## TiNiIrZn (F-43m)
r²SCAN results
λ_dip (reflectance): 520 nm
reflectance at the dip: 48 %

## Zn₃FrF₉ (P6/mmm)
r²SCAN results
λ_dip (reflectance): 720 nm
reflectance at the dip: 34 %

## PtCa₂GeSi₂ (Fmmm)
r²SCAN results
λ_dip (reflectance): 440 nm
reflectance at the dip: 40 %

## Ni₃Sc₂Si₅ (Cmc2₁)
r²SCAN results
λ_dip (reflectance): 680 nm
reflectance at the dip: 52 %

## Zn₄Ir₂La₃ (C2/m)
r²SCAN results
λ_dip (reflectance): 560 nm
reflectance at the dip: 48 %

## Ni2Zn3 (R-3m)
r²SCAN results
λ_dip (reflectance): 440 nm
reflectance at the dip: 40 %

## Sn₂Sc₂Sr₂O (I4/mmm)
r²SCAN results
λ_dip (reflectance): 430 nm
reflectance at the dip: 38 %

## WO2 (P42/mnm)
r²SCAN+U results
λ_dip (reflectance): 410 nm
reflectance at the dip: 9 %